Simulation summary

With r2SCAN ΔSCF on r2SCAN+rVV10 geometries, we obtain for a surface Hf atom (bonded to 6 O, and to N of the adsorbate; 1.3 Å below the adsorbate-free surface's top heavy atom) beside intact adsorbed pyridine on bare, unpassivated (-111) surface of the monoclinic polymorph of HfO2 (surface coverage 0.76 nm⁻²) (remark: its lab check passed, but had no case like this; its calibration, in a metal, may not carry over; less sure for a transition metal in a compound) a Hf 4f7/2 BE (vs. E_vac of the adsorbate-free surface, one-point calibration to experiment) of 21.60 eV.